Calculated properties

When Sn2P2S6 (C2/c) is calculated with r²SCAN+rVV10, the enthalpy of formation is -0.4 eV atom⁻¹.

When ThVN3 (Pnma) is calculated with DFT (PBE), the enthalpy of formation is -1.2 eV atom⁻¹.

We ran r2SCAN meta-GGA on Na2PtAs2 (Cmcm) and found that its enthalpy of formation is -0.5 eV atom⁻¹.

When Ba3Co(CN)3 (P63/m) is calculated with r2SCAN meta-GGA, the enthalpy of formation is -0.7 eV atom⁻¹.

We ran DFT (PBE) on ThSmAs2S2 (#99) and found that its enthalpy of formation is -1.6 eV atom⁻¹.

When SnVK3As4 (#4) is calculated with r2SCAN meta-GGA, the enthalpy of formation is -0.5 eV atom⁻¹.

When LuLaO3 (#12) is calculated with HSE06 hybrid DFT, the enthalpy of formation is -3.5 eV atom⁻¹.

We ran r2SCAN meta-GGA on La2Ni7 (P63/mmc) and found that its enthalpy of formation is -0.3 eV atom⁻¹. Measurements on La2Ni7 (P63/mmc) find a formation enthalpy of -216 kJ/mol, or -0.249 eV/atom.